Simulation summary

Compound; Space group; System; Method; Result; experimental value
cubic beryllium mercury sulfide BeHg3S4; P-43m; -; GGA-PBEsol; bulk modulus 68 GPa; -
monoclinic As2OSe2; P21; -; SevenNet-0+D3(BJ) (machine-learned potential); "shear modulus (Hill average) 9.42 GPa; Young's modulus (Hill average) 25.15 GPa; highest zone-centre vibration of the computed cell 683.2 cm⁻¹; Poisson's ratio (Hill average) 0.335"; -
LiTiPdIn; F-43m; -; GGA-PBEsol; formation energy -0.51 eV/atom; -
TlGaAlP3; P3m1; -; MACE-MPA-0 (machine-learned potential); "shear modulus (Hill average) 29.45 GPa; Young's modulus (Hill average) 78.43 GPa; elastic constant C11 122.4 GPa; elastic constant C12 54.45 GPa; elastic constant C13 49.37 GPa; elastic constant C33 148.4 GPa"; -
tetragonal Ti4Pt4In2BiSb; I-4; +4.5% [110] uniaxial strain; r²SCAN; lowest optical phonon at the zone centre (negative if imaginary) 67.97 cm⁻¹; -
orthorhombic PbZn3SeTe3; Pmm2; -; r²SCAN; hole mass (harmonic mean over directions) 0.589 m_e; -
hcp In; P63/mmc; -; GGA-PBEsol; "density 7.399 g/cm³; mean distance to the nearest neighbour 3.272 Å; lattice constant a 3.360 Å; lattice constant c 5.271 Å; mean distance from the In site to its 12 nearest neighbours 3.316 Å"; In (distorted ccp, I4/mmm): density 7.31 g/cm³
orthorhombic Sr-Pt-Au compound Sr2PtAu; Amm2; -; r²SCAN; computed band gap 0.00 eV; -
monoclinic lead mercury tin selenide Pb2HgSnSe4; P2/m; -; PET-OMAD-S (machine-learned potential); "shear modulus (Hill average) 16.66 GPa; Young's modulus (Hill average) 45.26 GPa; Poisson's ratio (Hill average) 0.359; longitudinal speed of sound in a polycrystal 3.023 km/s; transverse speed of sound in a polycrystal 1.419 km/s; elastic Debye temperature 159.8 K"; -
trigonal gold tin arsenide AuSnAs; P3m1; -; SevenNet-l3i5 (machine-learned potential); formation energy -0.04 eV/atom; -
tetragonal silver copper titanium selenide Ag2Cu2TiSe4; I-42m; -; GGA-PBEsol; "hole mass (harmonic mean over directions) 0.737 m_e; shear modulus (Hill average) 22.41 GPa; Young's modulus (Hill average) 60.03 GPa; elastic constant C11 90.51 GPa; elastic constant C12 41.65 GPa"; -
tetragonal Ga2AlP2As; I-4m2; -0.75% (001) biaxial strain; HSE06; computed band gap 2.06 eV; -
cubic Mn-Co-Pt-Al compound MnCoPtAl; F-43m; -; HSE06; volume 13.6 Å³/atom; -
trigonal cesium potassium chloride Cs2KCl3; P-3m1; using the Cs2KBr3 cell parameters; evGW@r2SCAN; computed band gap 8.39 eV; -
tetragonal scandium zirconium titanium antimonide ScZrTi2Sb2; I4mm; -; GGA-PBEsol; bulk modulus 113 GPa; -
rhombohedral titanium tin platinum sulfide TiSnPtS6; R3; -1.2% (0001) biaxial strain; HSEsol+SOC; computed smallest direct gap 1.853 eV; -